DFT results

r²SCAN+SOC predicts that As2BiCd3Sb3Sn3 (space group Cm) (remark: doubtful: it includes the strain energy of another functional's geometry) has a formation enthalpy of -0.07 eV atom⁻¹. PBEsol predicts that CuGa4Pd (space group P4/mmm) has a formation enthalpy of -0.29 eV atom⁻¹. rVV10 gives Br3IPd2Se2 (space group Pm) a formation enthalpy of -0.45 eV atom⁻¹. SevenNet-l3i5 (machine-learned potential) predicts that Al3GaIn2Sb6 (space group P31m) has a formation enthalpy of -0.14 eV atom⁻¹. MACE-MPA-0 (machine-learned potential) predicts that AlCo2CuPt2 (space group P4mm) has a formation enthalpy of -0.19 eV atom⁻¹. r2SCAN predicts that LiSnAs (space group P3m1) (remark: doubtful: it includes the strain energy of another functional's geometry) has a formation enthalpy of -0.37 eV atom⁻¹. r²SCAN+D3(BJ) predicts that Cs2Li4BiSb (space group Pmm2) has a formation enthalpy of -0.67 eV atom⁻¹. PBEsol predicts that Be2S2Se3TeZn4 (space group C2) has a formation enthalpy of -0.68 eV atom⁻¹. HSE06 predicts that LuO4S3Sc3 (space group Amm2) has a formation enthalpy of -2.90 eV atom⁻¹. optB88-vdW predicts that Cu2Pt3 (space group P-3m1) (remark: doubtful: it includes the strain energy of another functional's geometry) has a formation enthalpy of 0.17 eV atom⁻¹. HSE06 predicts that Ca2Sb2O7 (space group C2/m) has a formation enthalpy of -2.04 eV atom⁻¹. rVV10 gives La4S3Sb2 (space group P-3m1) a formation enthalpy of -1.71 eV atom⁻¹. r2SCAN predicts that CuNbRu (space group I4mm) has a formation enthalpy of -0.13 eV atom⁻¹. PET-OMAD-S (machine-learned potential) gives keutschite (AgAsCu2S4) a formation enthalpy of -0.19 eV atom⁻¹. r2SCAN gives AlAs2Ga2InN2 (space group Pm) a formation enthalpy of -0.27 eV atom⁻¹. r2SCAN predicts that SSe2TeZn4 (space group Amm2) has a formation enthalpy of -0.77 eV atom⁻¹. PET-OMat-S (machine-learned potential) predicts that CdSSe2TeZn3 (space group P1) has a formation enthalpy of -0.63 eV atom⁻¹. SevenNet-0 (machine-learned potential) predicts that Ba2GeZn (space group Fm-3m) has a formation enthalpy of -0.36 eV atom⁻¹. r2SCAN predicts that Al2HgSe2 (space group R-3m) has a formation enthalpy of -0.64 eV atom⁻¹. HSE06 predicts that AsGa3P2 (space group P6_3mc) (remark: doubtful: it includes the strain energy of another functional's geometry) has a formation enthalpy of -0.48 eV atom⁻¹. RPA@r²SCAN predicts that AgCdGeNaO4 (space group I-4) has a formation enthalpy of -1.43 eV atom⁻¹. PBEsol predicts that Br6Cu2Hf (space group R-3) has a formation enthalpy of -1.00 eV atom⁻¹. PBEsol predicts that C6Hf2VW3 (space group P3m1) has a formation enthalpy of -0.36 eV atom⁻¹. PET-OMat-S+D3(BJ) (machine-learned potential) gives BeMg3Se2Te2 (space group Pmm2) a formation enthalpy of -0.83 eV atom⁻¹.